Formula, Symmetry, Theory, Remark, ΔE_mix vs. Cmcm MgTi2O5 and Cmcm MgSn2O5 [meV atom⁻¹]
SnTiMgO5, "Cmc21, no. 36", GGA-PBEsol, doubtful: it includes the strain energy of another functional's geometry, 29.00
Mg2TiSn3O10, Cm, LDA, -, 21.59
Mg2Ti3SnO10, Cm, LDA, -, 22.34